Simulation summary

Q: What does PET-MAD-S 1.6 (machine-learned potential) give for GaBPSb (space group P3m1) (+1.6% biaxial strain in the (10-10) plane)?
A: The lowest optical phonon at the zone centre (negative if imaginary) is 86.30 cm⁻¹.